formula  space group  functional  result
Cs₅GeP₃  No. 189  r2SCAN  density ρ 3.44 g/cm3; formation energy with respect to competing phases 84 meV per atom; cohesive energy 2.35 eV per atom
LuRh6SiAs3  P-6m2  r2SCAN  density ρ 10.48 g/cm3; formation energy with respect to competing phases -27 meV per atom; cohesive energy 5.41 eV per atom; density of states at the Fermi level 0.46 per eV per atom
rubidium cadmium phosphide (Rb₆CdP)  No. 156  r2SCAN  density ρ 2.15 g/cm3; formation energy with respect to competing phases 77 meV per atom; cohesive energy 1.24 eV per atom; density of states at the Fermi level 0.61 per eV per atom
K₂TeSe₂  No. 71  r²SCAN+rVV10  density ρ 3.97 g/cm3; formation energy with respect to competing phases 16 meV per atom; cohesive energy 2.91 eV per atom
magnesium zinc oxide (MgZn₅O₆)  No. 65  r2SCAN  density ρ 5.01 g/cm3; formation energy with respect to competing phases 49 meV per atom; cohesive energy 3.99 eV per atom
cesium silver bromide (Cs₂Ag₃Br₇)  No. 6  r²SCAN+rVV10  density ρ 4.90 g/cm3; formation energy with respect to competing phases 113 meV per atom; cohesive energy 2.66 eV per atom
CaCu2As2  I4/mmm  r2SCAN  density ρ 5.91 g/cm3; formation energy with respect to competing phases 28 meV per atom; cohesive energy 3.68 eV per atom; density of states at the Fermi level 0.34 per eV per atom
strontium yttrium copper oxide (Sr₂YCu₃O₆)  No. 123  r²SCAN+rVV10  density ρ 6.03 g/cm3; cohesive energy 5.32 eV per atom; density of states at the Fermi level 0.129 per eV per atom
BaSr₃N₂Cl₂  No. 160  r²SCAN+rVV10  density ρ 4.37 g/cm3; formation energy with respect to competing phases 5 meV per atom; cohesive energy 4.26 eV per atom
Ca₂ScAsO₆  No. 87  r2SCAN  density ρ 4.38 g/cm3; cohesive energy 5.67 eV per atom
LaI₂F  No. 194  r²SCAN+D4  density ρ 5.38 g/cm3; formation energy with respect to competing phases -28 meV per atom
K3NaBe2F8  P-3m1  r²SCAN+rVV10  density ρ 2.75 g/cm3; formation energy with respect to competing phases -4 meV per atom; cohesive energy 4.68 eV per atom